Computed values

clean Ru(0001), C atom (bonded to H, 2 C and Ru, and to Ru of the surface; one of 2 alike) of intact adsorbed RuCp2, coverage 0.99 per nm² / r²SCAN+rVV10 (remark: partly dissociated, with a bond stretched by over 18%; at best metastable, as a reacted form is lower) / bond length C-H: 1.19 Å / shortest bond length C-C: 1.44 Å / longest bond length C-C: 1.48 Å / bond length C-Ru: 2.52 Å / bond length C-Ru (to the surface): 2.13 Å / height above the adsorbate-free surface's top heavy atom: 2.0 Å
180° DW on (010) in o-HfO₂ (Pca21), with the tetragonal pattern reversed and the polar layers shifted by half a cell, at -3% biaxial strain across the polar axis / PBEsol (remark: not checked against measurements) / wall energy: 287.1 mJ/m² / barrier for the whole wall to move one step (with oxygen staying in its cation tetrahedron): 384.3 mJ/m² / change in polarization across the wall (with oxygen staying in its cation tetrahedron): 127.2 μC/cm²
gallium(III) arsenide, vacancy on the Ga sublattice, charge 0, spin 3/2, about C3v symmetry, nucleus: As with 3 Ga at 2.46 Å, with the most spin / r²SCAN on HSE06 geometries (remark: the isotropic part lacks core polarization; in a test radical the isotropic part was over 25% off the all-electron value) / isotropic ⁷⁵As hyperfine coupling a: 109 MHz / axial ⁷⁵As hyperfine coupling b (A∥ = a + 2b): 58.4 MHz
Gd-doped polar orthorhombic ZrO₂ (Pca2₁) with Gd on 6.25% of cation sites and charge-compensating vacancies on 1.56% of O sites, (001) film at +3% biaxial strain, one quasi-random Zr30Gd2O63 cell / r²SCAN+rVV10 / volume per cation site: 35.87 Å³ / mean polar displacement of the anions from their fluorite sites: 0.226 Å / mean in-plane stress (positive if tensile): 10.6 GPa
the reaction Ir(MeCp)(chd)* + H* → Ir(chd)* + MeCpH* on Ir(211), MeCpH: 1-methylcyclopentadiene, chd: 1,3-cyclohexadiene / optB88-vdW//rev-vdW-DF2 (remark: this method puts whole depositions too far uphill) / reaction energy (each species adsorbed separately): -1.16 eV
amorphous oxide of In and Zn in the atomic ratio 1:3, Zn atom (neighbours O at 1.94, 1.96 and 1.97 Å; H at 1.74 Å; nearest metal Zn at 3.03 Å; 1.74 Å from the defect) at an O vacancy holding one H (charge +1; as H on metal; the missing O was bonded to 1 In and 3 Zn; nearest metals Zn at 1.9 Å, In at 2.1 Å, Zn at 2.3 Å, Zn at 2.8 Å and Zn at 3.2 Å) / LAK ΔSCF on r²SCAN geometries (remark: not checked against measurements; a learned potential made the glass; without the cell's charged background, about 0.2 eV higher per unit of positive charge) / core-level Zn 2p binding-energy shift (relative to its element's mean in the defect-free film): 0.39 eV
α-cristobalite SiO₂(101) at a hydroxyl coverage of 4.9 nm⁻² (one OH per silanol Si), reaction O-SiHCl2* + NH2 → O-SiCl2* + NH3 (hydrogen abstraction by a radical; following O-H* + SiHCl3 → O-SiHCl2* + HCl; the grafted Si is bonded to one O of the surface), 1.63 nm² cell / transition-state theory on RPBE//r²SCAN+rVV10 (remark: not checked against measurements; depends by tenths of an eV on whether the radical is hydrogen-bonded; depends on whether the radical takes a hydrogen bond) / log10 of the rate of crossing the barrier in s⁻¹ (from the gas at 1 Torr, per free site, 100 °C): 2.4 / log10 of the rate of crossing the barrier in s⁻¹ (from the gas at 1 Torr, per free site, 200 °C): 2.7 / log10 of the rate of crossing the barrier in s⁻¹ (from the gas at 1 Torr, per free site, 300 °C): 3.0 / log10 of the rate of crossing the barrier in s⁻¹ (from the gas at 1 Torr, per free site, 400 °C): 3.1
BN adsorbed on Al/Rh-terminated RhAl(110) / optB88-vdW//rev-vdW-DF2 (remark: the same calculation in rev-vdW-DF2 missed its lab check) / formation energy (against BH3(g), NH3(g) and H2(g)): -0.58 eV
3C-silicon carbide (F4̄3m, cubic), H at an interstitial site, 3C polytype, charge +1, Cs symmetry, local vibrational mode: the highest of 2, mainly a stretch of C-H / r2SCAN (remark: the neighbours' giving way would lower it by roughly 2%) / anharmonic fundamental wavenumber (along this mode alone): 2545 cm-1 / anharmonic first-overtone wavenumber: 4874 cm-1 / anharmonic fundamental wavenumber (with D in place of H): 1914 cm-1 / anharmonic H/D wavenumber ratio: 1.330 / anharmonic change of the wavenumber (from the harmonic one): -7.3 %
H diffusion into the Cu(111) surface, the most weakly bound atom of an adsorbed layer of 9.9 H atoms/nm² (5 per cell), with the others left on the surface, from its most stable site on the surface to that up to 2.15 Å deep, no tunneling / r²SCAN+rVV10 + harmonic transition-state theory on rescaled rev-vdW-DF2 geometries and vibrations (remark: not checked against measurements; the saddle leads to a state with another adatom moved) / log10 of the rate constant in s⁻¹ (200 °C): 3.2 / log10 of the rate constant in s⁻¹ (300 °C): 4.9 / log10 of the rate constant in s⁻¹ (400 °C): 6.1
hexagonal YCuPb (P6₃mc, hexagonal), r2SCAN structure / r²SCAN with spin–orbit coupling / mean Fermi velocity: 5.23 ×10⁵ m/s
monoclinic HfO₂(001) film on an amorphous SiO₂ substrate, O atom (bonded to 1 Si at 1.62 Å and 1 Hf at 1.98 Å with an angle of 139°; bonded to the added Hf; 2.4 Å into the amorphous SiO2 from the interface) at interstitial Hf (charge 0; 1.1 Å into the amorphous SiO2 from the interface) in a stack / HSE06 ΔSCF (remark: atoms' shifts narrowly missed their lab check; one small model of the interface; includes a wider rearrangement of the stack; atoms move off their sites; includes this model's interface dipole) / core-level O 1s binding-energy shift (relative to the mean line inside the monoclinic HfO2 without the defect): 0.03 eV
gaseous FeBr(CO)3, name: bromotricarbonyliron / binary-encounter-Bethe (BEB) theory on Hartree-Fock orbitals with an ωB97M-V threshold (remark: not checked against measurements; Hartree-Fock's electronic state may differ from DFT's; a ground state's spin is unsure) / total electron-impact ionization cross section at 10 eV: 0.124 Å² / total electron-impact ionization cross section at 12 eV: 0.599 Å² / total electron-impact ionization cross section at 15 eV: 1.89 Å² / total electron-impact ionization cross section at 20 eV: 4.08 Å² / total electron-impact ionization cross section at 30 eV: 8.28 Å² / total electron-impact ionization cross section at 50 eV: 12.2 Å²
Rh(CH2CHCCH2)Cp adsorbed on Rh(111) / optB88-vdW//rev-vdW-DF2 (remark: the same calculation in rev-vdW-DF2 missed its lab check) / formation energy (against Rh(s), CH4(g) and H2(g)): 7.97 eV
α-aluminium oxide (R3̄c, rhombohedral), C at the O position, charge 0, spin 1, about C2 symmetry, nucleus: O with 4 Al at 1.86 to 1.98 Å, 2.74 Å from the atom with the most spin, mean of 2 alike / PBEsol on HSE06 geometries / isotropic ¹⁷O hyperfine coupling a: -11.1 MHz / axial ¹⁷O hyperfine coupling b (A∥ = a + 2b): -3.46 MHz / quadrupole coupling eQVzz/h of ¹⁷O: 2.10 MHz / net spin on the atom (in its Voronoi cell): 0.045 electrons
(111)-oriented CoSi₂ with a bare surface ending in the atomic planes Si, Co, Si, C atom (bonded to H, 2 C and Pt; one of 3 alike) of intact adsorbed Pt(MeCp)Me3, coverage 0.91 per nm² / r²SCAN ΔSCF on r²SCAN+rVV10 geometries (remark: not checked against measurements) / core-level C 1s binding-energy shift (relative to C bonded to H, 2 C and Pt in gaseous Pt(MeCp)Me3, 1.43, 1.43 and 2.33 Å from its heavy neighbours, after adding the adsorbate-free surface's work function): -0.08 eV / initial-state part of the C 1s shift (relative to C bonded to H, 2 C and Pt in gaseous Pt(MeCp)Me3, 1.43, 1.43 and 2.33 Å from its heavy neighbours, after adding the adsorbate-free surface's work function): 1.97 eV / final-state (screening) part of the C 1s shift (relative to C bonded to H, 2 C and Pt in gaseous Pt(MeCp)Me3, 1.43, 1.43 and 2.33 Å from its heavy neighbours, after adding the adsorbate-free surface's work function): -2.05 eV